First-principles data

bare Pt(111), MoCl5 adsorbed on a full inhibitor layer of pyridine (bound by pyridine → C5H4N* + ½ H2; 4.2 per nm²), less one molecule per cell,, 1.67 nm² cell
functional: transition-state theory on r2SCAN+rVV10
remark: not checked against measurements; the inhibitors move aside, over an unknown barrier; with estimated vibrations
Arrhenius activation energy of molecular desorption (400 °C): 2.33 eV
log10 of the prefactor of molecular desorption in s⁻¹ (400 °C): 18.2
log10 of the rate constant of molecular desorption in s⁻¹ (250 °C): -4.3
log10 of the rate constant of molecular desorption in s⁻¹ (400 °C): 0.7
log10 of the rate constant of molecular desorption in s⁻¹ (550 °C): 3.9

amorphous MoO3 with 4.1 OH per nm² (a model of molybdenum's native oxide), reaction O-H* + MoO2Cl2 → O-MoO2Cl* + HCl at a full inhibitor layer of pyridine (bound by pyridine → C5H4N* + H*; 2.0 per nm²), 1.46 nm² cell, gas at 10 Pa
functional: transition-state theory on HSE06-D3(BJ)//r2SCAN+rVV10
remark: not checked against measurements; from a constrained structure, not a true saddle; one patch of a glass that a learned potential made; with estimated vibrations
log10 of the reaction probability per collision (400 °C): -0.1